{"compound": "InAsS4", "system": "2D sheet, biaxial in-plane strain ε = +4%", "method": "PBE+D3", "work function Φ [eV]": 6.4}
{"compound": "Cu2SeTe", "system": "sheet", "method": "optB88-vdW", "remark": "doubtful", "work function Φ [eV]": 5.9}
{"compound": "SbVN2Cl2", "system": "2D sheet", "method": "DFT (PBEsol)", "work function Φ [eV]": 5.7}
{"compound": "TiSSe", "system": "2D sheet", "method": "BLYP", "remark": "doubtful", "work function Φ [eV]": 5.1}
{"compound": "NbSe2", "system": "sheet", "method": "DFT (r2SCAN)", "work function Φ [eV]": 5.6}
{"compound": "HfZrSn2Se8", "system": "2D sheet", "method": "DFT (PBEsol)", "remark": "doubtful", "work function Φ [eV]": 5.8}
{"compound": "NbW2S5Se", "system": "2D sheet, uniaxial strain ε_xx = -3%, x ∥ shortest lattice vector", "method": "DFT (PBEsol)", "remark": "doubtful", "work function Φ [eV]": 5.7}
{"compound": "WMoS4", "system": "2D sheet", "method": "DFT (PBEsol)", "work function Φ [eV]": 5.7}
{"compound": "Hf2Ti2S4TeSe3", "system": "2D sheet, uniaxial strain ε_xx = -1.5%, x ∥ shortest lattice vector", "method": "DFT (LDA)", "remark": "doubtful", "work function Φ [eV]": 5.6}
{"compound": "C", "system": "sheet, -1% uniaxial strain in its plane, at right angles to a shortest lattice vector", "method": "DFT (r2SCAN)", "work function Φ [eV]": 4.2}
{"compound": "NiOCl", "system": "2D sheet, in the unit cell of CrOCl", "method": "DFT (PBEsol)", "work function Φ [eV]": 6.1}
{"compound": "PdTaNbS6", "system": "2D sheet, biaxial in-plane strain ε = +1%", "method": "DFT (PBEsol)", "work function Φ [eV]": 5.6}
{"compound": "AuGaSSe", "system": "2D sheet", "method": "HSEsol", "remark": "doubtful: this k-mesh is coarse for a metal", "work function Φ [eV]": 5.6}
{"compound": "AlInSeTe2", "system": "sheet", "method": "hybrid DFT (HSE06)", "remark": "doubtful: this k-mesh is coarse for a metal", "work function Φ [eV]": 5.6}
{"compound": "Zr3TiSe4Te4", "system": "2D sheet", "method": "PBEsol+SOC", "remark": "doubtful", "work function Φ [eV]": 5.0}
{"compound": "ScGeGaTe4", "system": "sheet", "method": "DFT (LDA)", "work function Φ [eV]": 5.3}
{"compound": "HfSnSe2Te2", "system": "sheet", "method": "MS2", "remark": "doubtful", "work function Φ [eV]": 5.3}
{"compound": "HfSnSe2S2", "system": "2D sheet", "method": "DFT (PBE)", "remark": "doubtful", "work function Φ [eV]": 6.0}
{"compound": "VSn2PtS8", "system": "sheet, +1.6% biaxial strain in its plane", "method": "DFT (LDA)", "work function Φ [eV]": 6.1}
{"compound": "WMoTe4", "system": "sheet, -0.75% biaxial strain in its plane", "method": "DFT (PBEsol)", "work function Φ [eV]": 4.4}
{"compound": "CuZnAsBr", "system": "2D sheet", "method": "DFT (PBE)", "remark": "doubtful", "work function Φ [eV]": 4.9}
{"compound": "CuAlAsI", "system": "sheet", "method": "DFT (PBE)", "remark": "doubtful", "work function Φ [eV]": 4.2}
{"compound": "NbWS2Te2", "system": "2D sheet, biaxial in-plane strain ε = -0.5%", "method": "rVV10", "remark": "doubtful", "work function Φ [eV]": 4.9}
{"compound": "NbWTiS6", "system": "2D sheet", "method": "DFT (r2SCAN)", "work function Φ [eV]": 6.1}
{"compound": "CoCl2", "system": "2D sheet", "method": "DFT (PBEsol)", "work function Φ [eV]": 5.9}
{"compound": "PdNb2S6", "system": "2D sheet", "method": "DFT (PBEsol)", "work function Φ [eV]": 5.7}
{"compound": "AgGaSSe", "system": "2D sheet", "method": "r2SCAN+D3(BJ)", "remark": "doubtful", "work function Φ [eV]": 5.7}
{"compound": "SnSeTe", "system": "2D sheet, in the unit cell of MoSeTe", "method": "optB88-vdW", "remark": "doubtful", "work function Φ [eV]": 5.6}
{"compound": "Hf3VSe8", "system": "sheet, -1.6% biaxial strain in its plane", "method": "revPBE", "remark": "doubtful", "work function Φ [eV]": 5.0}
{"compound": "Mo3WS8", "system": "2D sheet", "method": "DFT (PBE)", "work function Φ [eV]": 5.8}
{"compound": "NbWTe4", "system": "2D sheet", "method": "DFT (PBEsol)", "work function Φ [eV]": 5.0}
{"compound": "MnBiInTe4", "system": "2D sheet", "method": "rSCAN", "remark": "doubtful", "work function Φ [eV]": 5.3}